{"compound": "villiaumite (FNa)", "system": "external pressure of 1.5 GPa", "method": "GGA-PBE", "hole mass (harmonic mean over directions) [m_e]": 2.361}
{"compound": "AlGa₂P₃", "space_group": "P3m1, trigonal", "method": "r²SCAN", "hole mass (harmonic mean over directions) [m_e]": 0.262}
{"compound": "GeSi₃", "space_group": "P3m1, trigonal", "system": "+0.8% (0001) biaxial strain", "method": "r²SCAN", "hole mass (harmonic mean over directions) [m_e]": 0.209, "energy relative to the unstrained cell [meV/atom]": 1.807, "mean in-plane stress, positive in tension [GPa]": 1.797}
{"compound": "ceria (CeO₂)", "method": "LAK", "hole mass (harmonic mean over directions) [m_e]": 1.494}
{"compound": "cubic SZn", "system": "+1.5% (001) biaxial strain", "method": "GGA-PBEsol", "hole mass (harmonic mean over directions) [m_e]": 0.351, "energy relative to the unstrained cell [meV/atom]": 2.266, "mean in-plane stress, positive in tension [GPa]": 1.337, "lab value": "unstrained SZn (zincblende, F-43m): hole mass 0.59 m_e (300 K)"}
{"compound": "GaAl2BN4", "space_group": "I-42m", "system": "+1.6% biaxial strain in the (100) plane", "method": "revTPSS", "hole mass (harmonic mean over directions) [m_e]": 0.553, "energy relative to the unstrained cell [meV/atom]": 4.914, "mean in-plane stress, positive in tension [GPa]": 5.312}
{"compound": "rutile O₂Sn", "system": "external pressure of 12 GPa", "method": "DFT-LDA", "hole mass (harmonic mean over directions) [m_e]": 1.317}
{"compound": "Br₂Ca", "space_group": "Pnnm, orthorhombic", "system": "same cell size and shape as CaCl₂", "method": "GGA-PBE", "hole mass (harmonic mean over directions) [m_e]": 0.905}
{"compound": "cubic CdTe", "method": "GGA-PBEsol", "hole mass (harmonic mean over directions) [m_e]": 0.136, "lab value": "hole mass 0.75 m_e (zincblende, 300 K)"}
{"compound": "rock-salt CaS", "space_group": "Fm-3m", "system": "at 2 GPa", "method": "PW91", "hole mass (harmonic mean over directions) [m_e]": 0.480}
{"compound": "3R-CuLaO₂", "method": "r2SCAN+D3(BJ)", "remark": "doubtful", "hole mass (harmonic mean over directions) [m_e]": 2.011}
{"compound": "H₃ILi₄", "space_group": "Pm3̄m, cubic", "method": "GGA-PBEsol", "remark": "doubtful", "hole mass (harmonic mean over directions) [m_e]": 0.752}
{"compound": "CCaN₂", "space_group": "R3̄m, rhombohedral", "system": "external pressure of 8 GPa", "method": "GGA-PBEsol", "hole mass (harmonic mean over directions) [m_e]": 0.747, "elastic constant C11 [GPa]": 132.2, "elastic constant C12 [GPa]": 70.14, "elastic constant C13 [GPa]": 94.87, "elastic constant C33 [GPa]": 279.9}
{"compound": "BPSe₄", "space_group": "I4̄, tetragonal", "method": "r²SCAN", "hole mass (harmonic mean over directions) [m_e]": 0.406}
{"compound": "Na₃Se₄V", "space_group": "I4̄3m, cubic", "method": "GGA-PBEsol", "hole mass (harmonic mean over directions) [m_e]": 0.488, "shear modulus (Hill average) [GPa]": 3.80, "Young's modulus (Hill average) [GPa]": 10.83, "elastic constant C11 [GPa]": 43.45, "elastic constant C12 [GPa]": 14.89}
{"compound": "zinc-blende GaP", "space_group": "F-43m", "system": "-2.25% biaxial strain in the (001) plane, other dimensions held", "method": "PBE+D3(BJ)", "hole mass (harmonic mean over directions) [m_e]": 0.227, "lab value": "unstrained GaP (F-43m): hole mass 0.6 m_e (weighted average)"}